Q: What does r2SCAN+rVV10 give for tetragonal MoGe$_{3}$P$_{5}$ [P4/nmm, no. 129]?
A: The net magnetic moment μ is 0.0 μB/atom.

Q: What does r2SCAN+rVV10 give for tetragonal Nb$_{2}$Te [P4/nmm, no. 129]?
A: The net magnetic moment μ is 0.0 μB/atom.

Task: estimate the DFT-r2SCAN result for Li4Rh2B [I4/mmm].
Answer: net magnetic moment μ 0.0 μB/atom

Task: estimate the DFT-r2SCAN result for cubic Mn$_{3}$GeC [Pm$\bar{3}$m, no. 221].
Answer: net magnetic moment μ 0.0 μB/atom

Task: estimate the r2SCAN+rVV10 result for MoTe [R-3].
Answer: net magnetic moment μ 0.0 μB/atom

Q: What does r2SCAN+rVV10 give for double perovskite Sr$_{2}$AlSbO$_{6}$?
A: The net magnetic moment μ is 0.0 μB/atom.

Q: What does r2SCAN+U give for monoclinic La$_{2}$CuFeO$_{6}$ [P2$_{1}$/c, no. 14]?
A: The net magnetic moment μ is 0.3 μB/atom.

Q: What does r2SCAN+rVV10 give for monoclinic MgCr$_{2}$ZrTe$_{5}$ [C2/m, no. 12] (remark: the magnetic order is undecided)?
A: The net magnetic moment μ is 0.9 μB/atom.

Task: estimate the DFT-r2SCAN result for monoclinic Ba$_{3}$LaCuAs$_{4}$ [P2/c, no. 13].
Answer: net magnetic moment μ 0.0 μB/atom

Task: estimate the DFT-r2SCAN result for cubic TaPdGa [F$\bar{4}$3m, no. 216].
Answer: net magnetic moment μ 0.0 μB/atom

Q: What does r2SCAN+U give for LiCo2F6 [C2]?
A: The net magnetic moment μ is 0.1 μB/atom.

Task: estimate the DFT-r2SCAN result for Cs2HgSn [Cmcm].
Answer: net magnetic moment μ 0.0 μB/atom

Q: What does DFT-r2SCAN give for MgTa [Cmme]?
A: The net magnetic moment μ is 0.0 μB/atom.

Q: What does DFT-r2SCAN give for hexagonal ZnInHfN$_{3}$ [P6$_{3}$mc, no. 186]?
A: The net magnetic moment μ is 0.0 μB/atom.

Q: What does r2SCAN+rVV10 give for orthorhombic Mg$_{5}$CBi$_{2}$ [Cmc2$_{1}$, no. 36]?
A: The net magnetic moment μ is 0.0 μB/atom.

Task: estimate the DFT-r2SCAN result for orthorhombic BaPt$_{5}$In$_{2}$ [Pnnm, no. 58].
Answer: net magnetic moment μ 0.0 μB/atom

Task: estimate the r2SCAN+U result for Ti11V13O54 [P-1] (remark: the magnetic order is undecided).
Answer: net magnetic moment μ 0.0 μB/atom

Task: estimate the r2SCAN+rVV10 result for Zr2PtSb4 [P-4m2].
Answer: net magnetic moment μ 0.0 μB/atom

Q: What does DFT-r2SCAN give for hexagonal V$_{4}$CrRh [P6$_{3}$/mmc, no. 194] (remark: the magnetic order is undecided)?
A: The net magnetic moment μ is 0.1 μB/atom.

Q: What does r2SCAN+rVV10 give for wurtzite ZnTe [P6$_{3}$mc, no. 186]?
A: The net magnetic moment μ is 0.0 μB/atom.

Task: estimate the r2SCAN+U+rVV10 result for Ni3Si4O12 [P-1].
Answer: net magnetic moment μ 0.0 μB/atom

Task: estimate the DFT-r2SCAN result for TiCr3Al2 [P-3m1].
Answer: net magnetic moment μ 0.2 μB/atom

Q: What does DFT-r2SCAN give for MgScZrN3 [Cmcm]?
A: The net magnetic moment μ is 0.0 μB/atom.

Q: What does DFT-r2SCAN give for Ag2PtZrO5 [P4/mcc]?
A: The net magnetic moment μ is 0.2 μB/atom.